First-principles data

- bare NiSi(010), in the setting Pnma, whose b is the shortest axis, surface Ni atom (bonded to 5 Si, and to Al of the adsorbate; 0.1 Å below the adsorbate-free surface's top heavy atom) beside intact adsorbed AlEt3, coverage 0.89 per nm²: r²SCAN ΔSCF on r²SCAN+rVV10 geometries (remark: its lab check passed, but had no case like this; the thin slab distorts; the surface is metastable, as it has a lower form; at best metastable, as a reacted form is lower) XPS chemical shift of Ni 2p3/2 from the substrate component -0.56 eV, Ni 2p3/2 core-level shift excluding final-state screening, relative to the same line of the substrate -0.58 eV, core-hole screening contribution to the Ni 2p3/2 BE shift relative to the substrate signal 0.02 eV